Calculations on the reaction Si-O + HF → Si-F + H-O of one molecule with one Si-O bond in non-crystalline Si4O5N2 (a single typical 1.61 Å bond between the attacked Si (bound to 2 O, 2 N) and the leaving O (bound to 2 Si, bond angle 167°)) with transition-state theory on r2SCAN+rVV10 (remark: not checked against measurements; a learned potential made the glass; other bonds change too; may be several orders of magnitude too high; a higher saddle may lie on the way; no tunnelling or back reaction) yield a log10 of the rate constant in s⁻¹ from the pre-reaction complex at 25 °C of -12.0 and a log10(r/s⁻¹) for the per-bond rate r at 25 °C and an equilibrium gas pressure of 1 bar of -12.6. With rev-vdW-DF2//r2SCAN+rVV10, we obtain for AlMe2Cl adsorbed on a free sheet of graphene (intact molecule, surface coverage 0.77 nm^-2) (remark: not checked against measurements; counts from the monomer, though the vapour can be largely dimers) an adsorption energy, defined as E(adsorbate/surface) − E(surface) − E(free adsorbate) of -0.48 eV. With ωB97X-D3(BJ), we obtain for gaseous Co(CO)3(NO)⁺ (doublet, cation of: tricarbonyl(nitrosyl)cobalt) a shortest distance from the central cobalt atom to a ligand carbon atom of 1.972 Å, a largest Co–C separation between centre and ligand of 1.993 Å, a Co–N interatomic distance of 1.811 Å, a smallest C–Co–C bond angle of 98 °, a largest ∠C–Co–C of 103 ° and a smallest C–Co–N valence angle of 99 °. With ωB97M-V/SMD//B3LYP-D4 with 12 explicit outer waters, we obtain for [Ru(CH3N5)(OH)2(H2O)3]⁺(aq) (octahedral, doublet, ligand bound by 1 ring N, protonated at ring N; ligand, in any protonation state: 5-aminotetrazolate) a total intrinsic atomic orbital (IAO) charge on the outer waters of 0.25 e. Calculations on surface decomposition of CH2NH* to CHNH* + H* on the Al termination of θ-CuAl2(001) with rev-vdW-DF2 yield a breaking C-H bond distance at the TS of 1.76 Å, an imaginary frequency of the transition state (magnitude, rigid slab) of 359 cm^-1, a net QTAIM charge on the adsorbate in the transition state of -1.62 e and a ZPVE correction to the forward barrier height of -0.17 eV. With DFT (r2SCAN), we obtain for an O atom (bonded to 2 Ga and 1 Zn; 2.58 Å from the defect) at interstitial H (charge -1; as H on metal; nearest metals Zn at 1.7 Å, Zn at 1.9 Å, Zn at 2.1 Å, Ga at 2.7 Å and Zn at 2.7 Å) in InGaZnO4 (amorphous, low density, 5.53 g/cm³) (remark: such values missed their lab check; a learned potential made the glass; usually not the lowest form at this charge) an electric quadrupole coupling constant C_Q of the O-17 nucleus of 5.79 MHz and a quadrupole asymmetry parameter η of 0.48. With harmonic transition-state theory on r2SCAN+rVV10//rev-vdW-DF2, we obtain for the elementary step SiHCH2CHCH2* + * → CH2CHCH2* + SiH* on Si-terminated NiSi2(111) (remark: the same calculation in rev-vdW-DF2 missed its lab check on barriers; no saddle, as the path falls straight to the products) a log10 of the forward rate constant in s⁻¹ at 200 °C of 6.6, a log10 of the forward rate constant in s⁻¹ at 300 °C of 7.9, a log10 of the forward rate constant in s⁻¹ at 400 °C of 8.9 and a lg(k_rev/s⁻¹) at 300 °C, site-normalised, unit coverages of 11.7. With DFT-LDA, we obtain for wurtzite-type GaN with beryllium substituted on 8.33% and germanium on 8.33% of the cation sites (stress-free, Ga40Be4Ge4N48 SQS supercell, one configuration) (remark: not checked against measurements) an a-axis lattice constant of 3.122 Å and a cell length c of 5.090 Å.